cubic CdTe, phosphorus replacing tellurium, charge -1, atom: Cd with 1 P at 2.51 Å and 3 Te at 2.90 Å, 2.5 Å from the defect
functional: r2SCAN ΔSCF
remark: such values missed their lab check, which had only other elements
core-level Cd 3d binding-energy shift (relative to the perfect crystal): -0.57 eV
initial-state part of the Cd 3d shift (relative to the perfect crystal): -0.54 eV
final-state (screening) part of the Cd 3d shift (relative to the perfect crystal): -0.03 eV